ZnSiSb2 (space group I-42d)
functional: TASK
theoretical minimum vertical band gap: 1.428 eV

MgTiIrGa (space group F-43m, No. 216)
functional: GGA-PBEsol
hole conductivity effective mass (directional harmonic mean): 0.706 m₀
G_VRH: 61.03 GPa
Young's modulus E in the Hill approximation: 162.6 GPa
single-crystal elastic constant C11: 191.2 GPa
single-crystal elastic constant C12: 146.7 GPa